{"compound": "Cr(110) on Ta2O5(110) (B-type pentoxide structure)", "method": "r²SCAN+rVV10", "equilibrium interfacial distance d0 [Å]": 1.05}
{"compound": "rhombohedral perovskite-structured LaAlO3(10−10)/Pt(111) interface", "method": "r²SCAN+rVV10", "equilibrium interfacial distance d0 [Å]": 1.90}
{"compound": "scheelite-structured CaWO4(112)/Pt3Sn(111) interface", "method": "r²SCAN+rVV10", "equilibrium interfacial distance d0 [Å]": 1.65}
{"compound": "W(110) on BaF2(111) (fluorite structure)", "method": "r²SCAN+rVV10", "equilibrium interfacial distance d0 [Å]": 2.23}
{"compound": "TiO2(101) (anatase type)/CuAu(101) interface", "method": "r²SCAN+rVV10", "equilibrium interfacial distance d0 [Å]": 2.16}
{"compound": "ilmenite-structured ZnTiO3(10−14)/Pt(111) interface", "method": "r²SCAN+rVV10", "equilibrium interfacial distance d0 [Å]": 1.68}
{"compound": "β-YF3-structured YF3(001)/Cd(0001) interface", "method": "r²SCAN+rVV10", "equilibrium interfacial distance d0 [Å]": 2.48}
{"compound": "wurtzite-structured ZnO(10−10)/Cu(111) interface", "method": "r²SCAN+rVV10", "equilibrium interfacial distance d0 [Å]": 2.05}
{"compound": "HfO2(001) (baddeleyite type)/Cu3Au(111) interface", "method": "r²SCAN+rVV10", "equilibrium interfacial distance d0 [Å]": 1.95}
{"compound": "rock salt-structured KCl(110)/Ti(0001) interface", "method": "r²SCAN+rVV10", "equilibrium interfacial distance d0 [Å]": 1.98}
{"compound": "Cd(0001) on CaWO4(001) (scheelite structure)", "method": "r²SCAN+rVV10", "equilibrium interfacial distance d0 [Å]": 2.77}
{"compound": "Ru(0001) on Li3PO4(010) (lithiophosphate structure)", "method": "r²SCAN+rVV10", "equilibrium interfacial distance d0 [Å]": 2.38}
{"compound": "Pt(111) on CdF2(110) (fluorite structure)", "method": "r²SCAN+rVV10", "equilibrium interfacial distance d0 [Å]": 2.28}
{"compound": "Cu3Au(111) on ZrO2(001) (baddeleyite structure)", "method": "r²SCAN+rVV10", "equilibrium interfacial distance d0 [Å]": 1.94}
{"compound": "Nb(110) on TiC(110) (rock salt structure)", "method": "r²SCAN+rVV10", "equilibrium interfacial distance d0 [Å]": 1.23}
{"compound": "Sn(100) on Ga2O3(0001) (corundum structure)", "method": "r²SCAN+rVV10", "equilibrium interfacial distance d0 [Å]": 2.45}
{"compound": "ζ-Fe2N-structured Mo2C(111)/Al(001) interface", "method": "r²SCAN+rVV10", "equilibrium interfacial distance d0 [Å]": 1.06}
{"compound": "fluorite-structured CdF2(111)/Rh(111) interface", "method": "r²SCAN+rVV10", "equilibrium interfacial distance d0 [Å]": 2.14}
{"compound": "BN(0001) (layered boron nitride type)/CuAu(101) interface", "method": "r²SCAN+rVV10", "equilibrium interfacial distance d0 [Å]": 3.24}
{"compound": "TiO2(100) (rutile type)/Cu(111) interface", "method": "r²SCAN+rVV10", "equilibrium interfacial distance d0 [Å]": 1.90}
{"compound": "Ir(111) on Ti-ended Ti2SnC(0001) (211 MAX structure)", "method": "r²SCAN+rVV10", "equilibrium interfacial distance d0 [Å]": 2.19}
{"compound": "rock salt-structured LiF(110)/Mg(0001) interface", "method": "r²SCAN+rVV10", "equilibrium interfacial distance d0 [Å]": 2.48}
{"compound": "MnP-structured PtSi(210)/Al(111) interface", "method": "r²SCAN+rVV10", "equilibrium interfacial distance d0 [Å]": 1.86}
{"compound": "antifluorite-structured Li2O(111)/Cr(110) interface", "method": "r²SCAN+rVV10", "equilibrium interfacial distance d0 [Å]": 2.76}
{"compound": "fluorite-structured SrF2(110)/Sr(111) interface", "method": "r²SCAN+rVV10", "equilibrium interfacial distance d0 [Å]": 2.28}
{"compound": "Ni(001) on LaScO3(001) (orthorhombic perovskite structure)", "method": "r²SCAN+rVV10", "equilibrium interfacial distance d0 [Å]": 1.52}
{"compound": "HfO2(001) (baddeleyite type)/Mo(110) interface", "method": "r²SCAN+rVV10", "equilibrium interfacial distance d0 [Å]": 1.51}
{"compound": "zinc blende-structured BP(110)/Sb(0001) interface", "method": "r²SCAN+rVV10", "equilibrium interfacial distance d0 [Å]": 2.08}
{"compound": "sinoite-structured Si2N2O(010)/Cu(111) interface", "method": "r²SCAN+rVV10", "equilibrium interfacial distance d0 [Å]": 1.77}
{"compound": "lithium niobate-structured LiNbO3(11−20)/CuPd(110) interface", "method": "r²SCAN+rVV10", "equilibrium interfacial distance d0 [Å]": 1.81}
{"compound": "orthorhombic perovskite-structured SrHfO3(001)/Cr(110) interface", "method": "r²SCAN+rVV10", "equilibrium interfacial distance d0 [Å]": 1.40}
{"compound": "orthorhombic perovskite-structured LaGaO3(100)/CuZn(110) interface", "method": "r²SCAN+rVV10", "equilibrium interfacial distance d0 [Å]": 2.43}